| Compound | Space group | Case | Theory | Result |
|---|---|---|---|---|
| HfZrO4 | P-4m2 | -1.2% biaxial strain in the (001) plane | rev-vdW-DF2 | mean electron effective mass 0.92 electron masses |
| FeCo15Ni4 | P4/mmm | at 7.5 GPa | MEAM (force field) | volume 10.7 Å³ per atom |